DFT results

| crystal | space group | system | theory | remark | result |
|---|---|---|---|---|---|
| Ca1 Mn1 O7 P2 | P-1, #2 | at a temperature of 300 K | r2SCAN+U | - | 3rd-order/2nd-order force ratio in percent for thermal displacements with classical statistics 13; 4ph percentage of the scattering rate of heat-carrying modes 12; tunnelling contribution as a percentage of thermal conductivity 22 |
| Ga2 S1 Se2 | I4<sub>1</sub>md, #109 | at a temperature of 300 K | r2SCAN+rVV10 | - | frequency at which the normalised accumulated lattice thermal conductivity reaches 50% 29 cm-1; frequency at which the normalised accumulated lattice thermal conductivity reaches 90% 137 cm-1 |
| Ba1 S3 Si1 | C2/c, #15 | at a temperature of 600 K | r2SCAN+rVV10 | - | phonon thermal conductivity along the a axis 0.54 W/(m·K); phonon thermal conductivity along b 0.61 W/(m·K); κ<sub>L</sub>,c 0.81 W/(m·K) |
| SeS | C2 | - | r2SCAN+rVV10 and r2SCAN | - | maximum TSM electromechanical coupling k² 7.5 %; maximum e<sub>31</sub>,f of a clamped film 0.20 C m⁻²; largest piezoelectric energy harvesting (PEH) figure of merit 0.69 GPa |
| LaCu2ScO2Se2 | P4mm | - | r²SCAN | - | frequency of the strongest Raman-active phonon 71 cm-1; percentage contribution of the strongest mode to the total integrated Raman intensity 33; Raman efficiency of the strongest peak 1500 ×10⁻⁹ per cm per sr; Raman scattering efficiency dS/dΩ summed over all modes 4400 ×10⁻⁹ per cm per sr; average high-frequency dielectric constant ε<sub>∞</sub> 8.15 |
| α-TiNBr | Pmmn | - | r2SCAN with spin–orbit coupling | The undoped crystal's own electrons and holes change the coefficient by 10 μV/K or more up to 10¹⁸ per cm³ at 900 K, and the second set's often at heavier doping and lower temperature too. Those values hang on the gap, and on giving electrons and holes the same relaxation time. r2SCAN usually makes a gap too narrow. HSE06 gives these bands a gap of 1.61 eV | a-axis electrical conductivity per relaxation time σ/τ of the undoped material at 600 K 0.0028 ×10¹⁸ per Ω m s; a-axis electrical conductivity per relaxation time σ/τ of the undoped material at 900 K 0.073 ×10¹⁸ per Ω m s; ratio of b-axis electrical conductivity to relaxation time at 600 K without doping 0.0018 ×10¹⁸ per Ω m s; ratio of b-axis electrical conductivity to relaxation time at 900 K without doping 0.048 ×10¹⁸ per Ω m s; undoped electrical conductivity over relaxation time along the c axis at 600 K 2.4e-06 ×10¹⁸ per Ω m s; undoped electrical conductivity over relaxation time along the c axis at 900 K 0.00021 ×10¹⁸ per Ω m s |
| VNICl3 | P-1 | - | r2SCAN+U+rVV10 | - | highest phonon frequency ω<sub>max</sub> 1063 cm-1; zone-center wavenumber ν<sub>LO</sub> of the highest longitudinal mode 1063 cm-1; ⟨ω<sub>ph</sub>⟩ 250 cm-1; Debye temperature from the first moment of the phonon density of states 480 K; widest phononic band gap 601 cm-1; ZPE 46.5 meV per atom |
| Ca2 O4 Pb1 | Pbam, #55 | - | r²SCAN | - | specific heat capacity at constant volume c<sub>V</sub> (T = 298 K) 0.411 kJ/(kg K) |